Mg12PtIn3 (P4/mmm), neutral Pt interstitial, 32-atom cell, from the pure elements; r2SCAN+D3(BJ)+SOC (remark: doubtful: it includes the strain energy of another functional's geometry); formation enthalpy: -0.6 eV
Hf$_2$Ni$_3$CuAl$_2$ (P3m1), Al$_{Ni}^{0}$ defect (next to 3 Al, 4 Hf and 4 Ni), relative to the pure elements, supercell of 32 atoms; r²SCAN; formation enthalpy: 0.6 eV
SrMg$_3$Cu (P2$_1$/m), v$_{Sr}^{0}$ defect, relative to the pure elements, supercell of 60 atoms; r²SCAN; formation enthalpy: 1.9 eV
LaNiAl$_4$Ge$_2$ (R$\bar{3}$m), v$_{Ge}^{0}$ defect, relative to the pure elements, supercell of 32 atoms; HSE06 (remark: doubtful: it includes the strain energy of another functional's geometry); formation enthalpy: 2.1 eV
NaGaAs (C2/m), neutral Ga-on-As antisite, 36-atom cell, from the pure elements; SCAN+rVV10 (remark: doubtful: it includes the strain energy of another functional's geometry); formation enthalpy: 1.9 eV
La$_2$Sb (P4/nmm), v$_{Sb}^{0}$ defect, La-rich case, periodic cell with 24 atoms; r²SCAN; formation enthalpy: 1.4 eV
Zr$_2$CoNi$_9$ (P4/mmm), v$_{Co}^{0}$ defect, relative to the pure elements, supercell of 48 atoms; r²SCAN; formation enthalpy: 1.1 eV
Pd$_2$AgS$_3$ (P$\bar{3}$m1), v$_{Pd}^{0}$ defect (6-fold site), relative to the pure elements, supercell of 36 atoms; LDA (remark: doubtful: it includes the strain energy of another functional's geometry); formation enthalpy: 2.7 eV